First-principles data

Formula, System, Theory, Remark, Average Br–Si ICOHP of added Br bonded to 1 Si [eV], Average Br–Si ICOBI of added Br atoms coordinated to 1 Si
"reconstructed bare β-Si3N4(0001) after substitution of Br for N (2.0 N sites per nm², 3 Br per site)", 1.50 nm² supercell, r2SCAN+rVV10, "a rebuilt layer, which a real surface needn't reach; from a provisional projection", -7.11, 0.92